Simulation summary

aqueous conversion of [Ba(C3H2O4)(H2O)6] (distorted dodecahedral, singlet, ligand bound by 2 carboxyl O) to [Ba(C3H2O4)(H2O)7] (square antiprismatic, singlet, ligand bound by 1 carboxyl O), balanced by liquid water; ligand, in any protonation state: malonate
functional: ωB97M-V/SMD//B3LYP-D4 with no outer waters
remark: not checked against measurements
standard Gibbs energy change at 25 °C: 7.4 kJ/mol

Ni adatom on a free-standing 1H-MoS₂ monolayer with a single top-side S vacancy, biaxially stretched by 2%, adsorbed from below
functional: r2SCAN+rVV10
Bader charge of Ni: 0.43 e
Hirshfeld moment of Ni: 0.00 μB
net spin moment: 0 μB
shortest Ni-S distance: 2.10 Å
shortest Ni-Mo distance: 2.48 Å

CH₃C(CH₂)OH(ads) → CH₃C(CH)OH(ads) + H(ads) on the Ni(111) surface
functional: optB88-vdW//rev-vdW-DF2
remark: the same calculation in rev-vdW-DF2 missed its lab check
activation barrier from the adsorbed reactant: 0.56 eV
energy of the transition state relative to the gas-phase reactant: -0.49 eV

Ni₅Al₃ (space group Cmmm, orthorhombic), Ni vacancy, site multiplicity 2, site symmetry mmm, a < b
functional: PBEsol + dilute-defect thermodynamics with r2SCAN vibrations
remark: the same calculation in r2SCAN missed its lab check on diffusion in compounds
log10 of the equilibrium concentration per lattice site at 400 °C (stoichiometric crystal): -11.1
log10 of the equilibrium concentration per lattice site at 400 °C (0.2 at.% excess Al): -10.6
log10 of the equilibrium concentration per lattice site at 400 °C (0.2 at.% excess Ni): -11.6

Ni adlayer on the mixed Al/Ni-terminated NiAl(110) surface, 0.94 nm² surface supercell
functional: rev-vdW-DF2
remark: lies above a mixture of thinner and denser layers in rev-vdW-DF2; the program warned about an electronic state
work function (10.7 per nm²): 4.86 eV
mean Bader charge per adsorbate (10.7 per nm²): -0.43 e
work function (14.9 per nm²): 5.03 eV
mean Bader charge per adsorbate (14.9 per nm²): -0.38 e

Ruddlesden-Popper Sr4Ti3O10, stress-free
functional: HSE06 on r2SCAN+rVV10 geometries
remark: not checked against measurements
energy relative to 3 perovskite SrTiO3 + 1 rock-salt SrO: -260.2 meV per formula unit

wurtzite ZnO with Be on 8.33% of the cation sites, (0001) film at -3% biaxial strain, one quasi-random Zn44Be4O48 cell
functional: PBEsol
remark: the same calculation in r2SCAN+rVV10 missed its lab check
optical permittivity perpendicular to c: 4.81
optical permittivity along c: 5.04

amorphous TaN with one Ta atom replaced by Al, average over sites
functional: PBEsol on r2SCAN geometries
remark: not checked against measurements; a learned potential made the glass; some hops don't start from their lowest state; some hops end in hardly any well; sites were chosen for an easy hop of the host's atom
barrier to hop into a neighbouring Ta vacancy: 0.23 eV